Computed values

According to MACE-MPA-0 (machine-learned potential), a neutral O interstitial in MgZn4O5 (I-4) (30-atom cell, from the pure elements) has a formation energy E_f of 1.46 eV.

At the GGA-PBEsol level, a film, in (100) orientation, of SnSb (roughly 15 Å in thickness, outermost Sn sites occupied by Ge) shows a mean nearest-neighbor separation of 2.921 Å, a separation of the outermost nuclei along the surface normal of 11.73 Å and a minimum distance d_min from a substitution site to any atom in the rest of the slab of 2.829 Å.

According to PET-OMAD-S (machine-learned potential), trigonal Zr2HfN3 (P-3m1) has a mean atomic volume of 11.6 Å³/atom.

According to rev-vdW-DF2, a neutral missing Cl atom (site 2 of 3) in trigonal CrCl3 (P3212) (cell size N_atoms = 24) has a M_tot per cell of 19 Bohr magnetons and a highest spin moment of any atom of 3.188 Bohr magnetons.

At the GGA-PBE level, the (11-20) face of trigonal Zn2CdTe3 (P3m1) (t_film = 6.7 Å) shows an electron affinity of 3.65 eV.

According to GGA-PBEsol, Zn substituting for In in a sheet of InGaSe2 (1 in 8) (remark: doubtful) has a work function Φ of 5.25 eV.

At the r²SCAN+rVV10 level, As at the Se position (next to 3 Ta) in trigonal SnTaSe4 (P-3m1) (6.25% As substitution) shows a D(E) averaged from about 0.4 eV below to about 0.4 eV above EF of 0.275 states/eV per atom.

According to PET-OMat-S (machine-learned potential), the (010) face of monoclinic Ti2HfN3 (C2/c) (t_film = 9.2 Å) has a γ_surf of 2.43 J/m².